{"formula": "AgCu2Al", "sg": "R3m", "xc": "DFT-LDA", "remark": "doubtful: it includes the strain energy of another functional's geometry", "energy of formation [eV/atom]": -0.09}
{"formula": "vacancy-ordered double perovskite Cs2PtCl6", "sg": "Fm-3m", "xc": "DFT (PBE)", "Poisson's ratio (Hill average)": 0.278, "longitudinal speed of sound in a polycrystal [km/s]": 2.629, "transverse speed of sound in a polycrystal [km/s]": 1.459, "elastic Debye temperature [K]": 155.6}